DFT results

crystal & case & method & remark & binding energy (positive if bound) relative to 2 separate atoms of interstitial H 2.1 Å into the amorphous Al2O3 (Fermi level at the VBM of amorphous Al2O3) [eV] \\
\hline
an O vacancy with added 2 H near the interface of amorphous Al2O3 on amorphous SiO2 & 1.2 Å into the amorphous Al2O3 from interface 1 & HSE & one site in one model; a nearby site is lower; a lower state of another sort isn't counted; includes a wider rearrangement of the stack; a lower structure may be missing; the passivant doesn't stay bonded at the defect; an unsure charge correction; not checked against measurements & 0.53 \\